crystal	symmetry	system	functional	result
rhombohedral SnSc2Sb	R-3m, rhombohedral	-	HSE06	lowest Γ-point phonon frequency excluding acoustic modes (imaginary reported as negative) 108.0 cm⁻¹
rhombohedral GeSbSe3	R-3, rhombohedral	-	optPBE-vdW	lowest Γ-point phonon frequency excluding acoustic modes (imaginary reported as negative) 36.49 cm⁻¹
WIr5Al4	P4/mmm	-	PET-OMAD-S (machine-learned potential)	lowest Γ-point phonon frequency excluding acoustic modes (imaginary reported as negative) 57.72 cm⁻¹
monoclinic ordered CuIn0.5Al0.5O2	C2/m, monoclinic	-	PBEsol	lowest Γ-point phonon frequency excluding acoustic modes (imaginary reported as negative) 104.7 cm⁻¹
beta-Ni4Mo	-	-	SevenNet-0 (machine-learned potential)	lowest Γ-point phonon frequency excluding acoustic modes (imaginary reported as negative) 162.2 cm⁻¹
tetragonal CuIr2Nb	P4/mmm, tetragonal	-	r2SCAN	lowest Γ-point phonon frequency excluding acoustic modes (imaginary reported as negative) 82.06 cm⁻¹
tetragonal ZrSi3C4	P-4m2, tetragonal	-	r2SCAN	lowest Γ-point phonon frequency excluding acoustic modes (imaginary reported as negative) 135.4 cm⁻¹
tetragonal RuNa2O2Cl4	I4/mmm, tetragonal	-	MACE-MPA-0 (machine-learned potential)	lowest Γ-point phonon frequency excluding acoustic modes (imaginary reported as negative) -67.55 cm⁻¹
orthorhombic Cd4PbSe5	Imm2, orthorhombic	-	PBEsol	lowest Γ-point phonon frequency excluding acoustic modes (imaginary reported as negative) 16.89 cm⁻¹; direction-averaged optical dielectric constant 7.684; n_∞ (orientational average) 2.772
trigonal BeCd3S3Te	P3m1, trigonal	-	PET-OMAD-S (machine-learned potential)	lowest Γ-point phonon frequency excluding acoustic modes (imaginary reported as negative) 23.13 cm⁻¹
orthorhombic HfSc2S4	Cmmm, orthorhombic	-	MACE-MPA-0 (machine-learned potential)	lowest Γ-point phonon frequency excluding acoustic modes (imaginary reported as negative) 80.80 cm⁻¹
rhombohedral HfSrF6	R-3m, rhombohedral	-	PET-MAD-S 1.6+D3(BJ) (machine-learned potential)	lowest Γ-point phonon frequency excluding acoustic modes (imaginary reported as negative) -79.57 cm⁻¹
monoclinic GeSbTe3	P2_1/m, monoclinic	-	r2SCAN+rVV10	lowest Γ-point phonon frequency excluding acoustic modes (imaginary reported as negative) 39.13 cm⁻¹
tetragonal ZnPdMg5	P4/mmm, tetragonal	-	HISS	lowest Γ-point phonon frequency excluding acoustic modes (imaginary reported as negative) 98.98 cm⁻¹
rhombohedral Ga3Sr	R-3m, rhombohedral	-	PBEsol	lowest Γ-point phonon frequency excluding acoustic modes (imaginary reported as negative) 67.98 cm⁻¹; basal-plane ρ_e-ph at room temperature 31.93 μΩ cm; ρ_ph(300 K) along c 45.02 μΩ cm; EPC constant λ 0.816; mean free path of electrons at room temperature 5.102 nm
tetragonal AgLa5	P4/mmm, tetragonal	-	HSE06	lowest Γ-point phonon frequency excluding acoustic modes (imaginary reported as negative) 41.27 cm⁻¹
orthorhombic AgAlMo5Ti	Pmm2, orthorhombic	-	PET-MAD-S 1.6 (machine-learned potential)	lowest Γ-point phonon frequency excluding acoustic modes (imaginary reported as negative) 140.9 cm⁻¹
tetragonal Sn3HfO8	P-4m2, tetragonal	-	r2SCAN	lowest Γ-point phonon frequency excluding acoustic modes (imaginary reported as negative) 46.33 cm⁻¹; direction-averaged optical dielectric constant 3.788; n_∞ (orientational average) 1.946; optical anisotropy Δn (n_e − n_o) 0.025
WMo5	C2/m	-	r2SCAN	lowest Γ-point phonon frequency excluding acoustic modes (imaginary reported as negative) 145.8 cm⁻¹
RbLaS2	R-3m	-	PET-OMAD-S (machine-learned potential)	lowest Γ-point phonon frequency excluding acoustic modes (imaginary reported as negative) 68.92 cm⁻¹; lattice thermal conductivity (κ_xx + κ_yy + κ_zz)/3 at room temperature 2.021 W/mK; lattice contribution to the thermal conductivity normal to the c axis at room temperature 2.170 W/mK; lattice contribution to the c-axis thermal conductivity at room temperature 1.722 W/mK; mean κ_lat of the monoisotopic crystal at room temperature 2.026 W/mK
Ti	P6/mmm	-2.4% uniaxial strain along [1-100]	PBEsol	lowest Γ-point phonon frequency excluding acoustic modes (imaginary reported as negative) 132.9 cm⁻¹
Mg2BN2Cl	C2/c	on the lattice of Mg2BN2Br	r2SCAN	lowest Γ-point phonon frequency excluding acoustic modes (imaginary reported as negative) 69.36 cm⁻¹
NaLi2BrI2	I4/mmm	at 1 GPa	PBEsol	lowest Γ-point phonon frequency excluding acoustic modes (imaginary reported as negative) 45.31 cm⁻¹; direction-averaged optical dielectric constant 3.913; n_∞ (orientational average) 1.978; optical anisotropy Δn (n_e − n_o) -0.023
Ta3In	P4/mmm	-	r2SCAN	lowest Γ-point phonon frequency excluding acoustic modes (imaginary reported as negative) 110.9 cm⁻¹